{"compound": "Ta3Mo5", "space_group": "P4/mmm", "system": "neutral Mo vacancy (next to 2 Mo and 6 Ta), 32-atom cell", "method": "r²SCAN+SOC", "electronic density of states near the Fermi level (within about 0.4 eV) [states/eV per atom]": 0.657}